Calculated properties

* the product complex of the gas-phase ligand exchange Ta(CH3)3Br2 + Al(CH3)3 → Ta(CH3)4Br + Al(CH3)2Br, singlet: ωB97M-V//ωB97X-D3(BJ) (remark: not checked against measurements) relative enthalpy ΔH at 298 K (isolated reactants taken as zero) -68.8 kJ/mol
* reactant complex of the gas-phase abstraction Cu(P(CH3)3)(acac) + Cl → Cu(P(CH2)(CH3)2)(acac) + HCl, doublet; acac: acetylacetonate: r2SCAN-D4//ωB97X-D3(BJ) (remark: not checked against measurements) relative enthalpy ΔH at 298 K (isolated reactants taken as zero) -251.7 kJ/mol